NiPdBa₂Sb₂ in P-6m2
functional: WC
net magnetization: 0.06 Bohr magnetons per atom

Fe₂BaAs₄O₁₄ in C2/c, cell parameters taken from BaFe₂P₄O₁₄
functional: GGA-PBEsol
net magnetization: 0.48 Bohr magnetons per atom

MnRbSb in P4/nmm
functional: GGA-PBEsol
net magnetization: 0.00 Bohr magnetons per atom

Al₂Co₂AuFeTi₂ in P-4m2, biaxially strained by +1.5% in the (001) plane, cell otherwise fixed
functional: GGA-PBEsol
net magnetization: 0.00 Bohr magnetons per atom